HSE06 hybrid DFT gives InCd2AgS4 (Cm, no. 8) a calculated smallest direct gap of 1.280 eV and a median of the energy distribution of optical transitions of 6.627 eV.
HSEsol gives ZnTlI3 (C2/m, no. 12) a calculated smallest direct gap of 3.627 eV and a median of the energy distribution of optical transitions of 6.129 eV.
HSE06 hybrid DFT predicts that SnPb7Te8 (Fm-3m, no. 225) has a calculated smallest direct gap of 0.775 eV.
TM gives BiCdRbBr6 (P312, no. 149) (cell parameters taken from CsCdBiBr6) a calculated smallest direct gap of 3.761 eV.
PBE0 predicts that ordered CaHf0.5Ti0.5O3 (I4/m, no. 87) has a calculated smallest direct gap of 5.354 eV.
HSE06+D3(BJ) gives W2HfO8 (P-3m1, no. 164) (under biaxial strain of +2% in the (0001) plane, other dimensions fixed) a calculated smallest direct gap of 5.156 eV.
PBEsol+D3(BJ) gives Ba3La4O9 (R3) a calculated smallest direct gap of 2.888 eV.
TASK gives ordered Ga0.6Al0.4P0.4Sb0.6 (I-4m2, no. 119) a calculated smallest direct gap of 0.972 eV.
GW (G₀W₀@PBE) predicts that Cs2SnF6 (Fm-3m) has a calculated smallest direct gap of 9.598 eV.
DFT-LDA gives C2H4S2 (Pna2_1, no. 33) a calculated smallest direct gap of 2.051 eV.
r2SCAN+rVV10+SOC gives C6H4F4Br2P2 (P-1, no. 2) (at a pressure of 4.5 GPa) a calculated smallest direct gap of 3.058 eV.
HSE06 hybrid DFT predicts that thortveitite-type In2Ge2O7 (C2/m, no. 12) (under biaxial strain of -3.6% in the (100) plane, other dimensions fixed) has a calculated smallest direct gap of 4.418 eV, an energy relative to the unstrained structure of 37.35 meV per atom and a mean in-plane stress σ_∥ (positive = tensile) of -13.12 GPa. Experiment gives unstrained In2Ge2O7 (C2/m) a band gap of 4.43 eV.
HSE06+D3 predicts that Kr (P63/mmc) (at 1.5 GPa) has a calculated smallest direct gap of 8.802 eV and a direction-averaged hole mass m_h (harmonic mean) of 1.694 m_e. As measured, Kr (solid, Fm-3m) at ambient pressure has a band gap of 11.7 eV (from Wannier series limit, n=2 and 3 lines, optical exciton series).
r2SCAN meta-GGA predicts that ordered Sn2HgS1.5Te1.5 (Pm, no. 6) (at a pressure of 3 GPa) has a calculated smallest direct gap of 0.676 eV.
HSE06 hybrid DFT predicts that CdSiP2 (I-42d, no. 122) ((001)-plane biaxial strain: -0.75%) has a calculated smallest direct gap of 2.091 eV, a direction-averaged hole mass m_h (harmonic mean) of 0.309 m_e, an energy relative to the unstrained structure of 0.825 meV per atom and a mean in-plane stress σ_∥ (positive = tensile) of -0.837 GPa. In the lab, unstrained CdSiP2 (chalcopyrite, I-42d) shows a smallest direct gap of 2.75 eV (300 K, electroreflectance) and a hole mass of 0.7 m_e.
r2SCAN meta-GGA gives Lu2KRbP2O (I4mm, no. 107) a calculated smallest direct gap of 0.521 eV.
B1WC predicts that ScGe2BiTe5 (P3m1, no. 156) has a calculated smallest direct gap of 1.249 eV.
r2SCANh predicts that K4Mg4As2BiSb (I4mm) has a calculated smallest direct gap of 1.765 eV.
TASK predicts that Ga4Al4TeSe7 (P3m1) (+1.5% biaxial strain in the (0001) plane, other dimensions held) has a calculated smallest direct gap of 2.270 eV.
DFT-LDA gives KAu2P (I-42d) (+1.5% biaxial strain in the (001) plane, other dimensions held) a calculated smallest direct gap of 0.797 eV.
HSE06 hybrid DFT predicts that ZnAuAgSiS4 (I-4, no. 82) (under biaxial strain of +2% in the (001) plane, other dimensions fixed) has a calculated smallest direct gap of 1.850 eV, an energy relative to the unstrained structure of 6.810 meV per atom and a mean in-plane stress σ_∥ (positive = tensile) of 2.649 GPa.
sX-LDA gives HfCs2Br5I (I4mm, no. 107) ((110)-plane biaxial strain: +2%) a calculated smallest direct gap of 3.344 eV.
HSE06 hybrid DFT gives CsKLaBiS4 (P2/m) (on the lattice of CsKLaBiSe4) a calculated smallest direct gap of 2.667 eV.
DFT (PBEsol) predicts that LaH3 (P6_3/mmc, no. 194) has a calculated smallest direct gap of 1.998 eV. In experiments on LaH3 (Fm-3m), the optical gap is 1.87 eV.
r2SCAN+rVV10 gives ordered TaGaOBr0.5Cl3.5 (P1, no. 1) a calculated smallest direct gap of 1.942 eV.
HSE06 hybrid DFT gives Cs3KAg2Sb2 (Pm) a calculated smallest direct gap of 1.638 eV, a direction-averaged hole mass m_h (harmonic mean) of 1.871 m_e, a polycrystalline shear modulus in the Voigt-Reuss-Hill approximation of 6.05 GPa, a VRH Young's modulus of 15.99 GPa, a Hill-averaged Poisson ratio of 0.320 and a longitudinal wave speed c_L in a polycrystal of 2.253 km s⁻¹.
MS-PBEl gives Sn2TiS3Se3 (R3, no. 146) (+2% uniaxial strain parallel to [11-20]) a calculated smallest direct gap of 0.764 eV.
r2SCAN meta-GGA gives MgCdZnSe3 (P63mc) (at 1.5 GPa) a calculated smallest direct gap of 1.688 eV.
AM05 predicts that ordered CdS0.5Se0.25Te0.25 (P3m1, no. 156) (-3% strain along the [0001] axis, no transverse cell relaxation) (remark: doubtful: the gap is so narrow that the bands may be crossed or inverted) has a calculated smallest direct gap of 0.144 eV.
DFT-LDA gives ordered Ga0.875Al0.125Se0.625S0.375 (P3m1, no. 156) (under biaxial strain of +2.25% in the (0001) plane, other dimensions fixed) a calculated smallest direct gap of 0.688 eV.
PBE0 predicts that TiHfYKO6 (F-43m, no. 216) (at a pressure of 2 GPa) has a calculated smallest direct gap of 4.543 eV.
DD-PBE0 gives SnMgAs2O8 (C2/m, no. 12) (cell parameters taken from MgSnP2O8) a calculated smallest direct gap of 5.064 eV.